Pd4AuSn(110) surface (C2/m), 10.7 Å film by r2SCAN+D3(BJ)+SOC => vacuum work function 4.66 eV
WTi2VC4 (C2/m), (010) surface, 4.5 Å film by PBEsol => vacuum work function 4.31 eV
Ta2NbMo8(001) surface (C2/m), 20.5 Å film by r2SCAN => vacuum work function 3.71 eV
SrCaPtAu(110) surface (F-43m), 5.1 Å film by r2SCAN (remark: doubtful) => vacuum work function 2.40 eV
La3IrSn3Ge2(10-10) surface (P-62m), 13.2 Å film by PBEsol (remark: doubtful: the cells may differ in a second way, such as a distortion that only some of them made, so their differences needn't come from the stated change) => vacuum work function 2.72 eV
RhPtCu2(11-20) surface (R3m), 5.3 Å film by HSE12 => vacuum work function 4.94 eV
V4Cr5 (I4/mmm), (110) surface, 18.3 Å film by HISS => vacuum work function 4.96 eV
ScIrCoSn (F-43m), (110) surface, 8.9 Å film by HSE06 => vacuum work function 4.07 eV
MgV4GaC2(11-20) surface (P-6m2), 5.8 Å film by HSEsol => vacuum work function 3.59 eV
Rh2WO6(001) surface (P4_2/mnm), 13.5 Å film by BLYP => vacuum work function 4.05 eV
marcasite-type NiSe2 (Pnnm), (001) surface, 5.4 Å film by r2SCAN => vacuum work function 4.92 eV
ordered Ba0.5Sr0.5Al(110) surface (Cmcm), 13.1 Å film by PBEsol => vacuum work function 2.80 eV
AlCu (P21/m), (010) surface, 10.0 Å film by HSE12 => vacuum work function 4.70 eV
Sn5Se5S(100) surface (C2/m), 6.1 Å film by HSE06 (remark: doubtful) => vacuum work function 4.81 eV
BaCa2Mg, film, in (110) orientation,, about 12 Å thick (on the ordered crystal's own axes) by PBEsol => vacuum work function 2.70 eV
Zr2Ge, (101) film, about 10 Å thick by PBEsol => vacuum work function 3.48 eV
BaY4In5(110) surface (P4/mmm), 5.3 Å film by r2SCAN => vacuum work function 3.27 eV
Sc4AsSe3(100) surface (I4/mmm), 5.4 Å film by PBEsol => vacuum work function 3.49 eV
Ti5WCo4(101) surface (P4/mmm), 11.8 Å film by r2SCAN => vacuum work function 4.13 eV
Ni3Ge2(10-11) surface (R-3m), 8.3 Å film by SG4 => vacuum work function 4.52 eV
Y5NiSe4 (I4/m), (001) surface, 11.4 Å film by HSE06 => vacuum work function 3.12 eV
VMo4GeSi2(101) surface (I4/mcm), 6.5 Å film by r2SCAN => vacuum work function 4.29 eV
Ru4PdSi5(110) surface (P4/mmm), 8.3 Å film by optB88-vdW => vacuum work function 5.18 eV
Ta5Co (Cmmm), (010) surface, 6.6 Å film by HSE06 => vacuum work function 4.81 eV
ordered Hf0.5Ti0.5C(100) surface (Pmmn), 9.5 Å film by HISS+SOC => vacuum work function 3.53 eV
AlB2-type BaGa2(11-20) surface, 17.5 Å film by r2SCAN => vacuum work function 3.10 eV
AgCuNiSn(010) surface (Ama2), 8.9 Å film by r2SCAN => vacuum work function 4.41 eV
NbMoSe4, neutral Nb-site vacancy in a sheet, 36-atom cell by r2SCAN+D3(BJ)-ATM => vacuum work function 5.39 eV
SrRuRhSi2 (I-4m2), (100) surface, 4.2 Å film by LDA => vacuum work function 3.63 eV
Ti2CrCo(110) surface (P4/mmm), 10.4 Å film by r2SCAN (remark: doubtful) => vacuum work function 4.30 eV
PtNiF2 (R-3m), (11-20) surface, 4.2 Å film by r2SCAN+rVV10 => vacuum work function 4.45 eV
La5CS4, (110) film, about 13 Å thick ({210} on the underlying cubic axes) by r2SCAN => vacuum work function 2.26 eV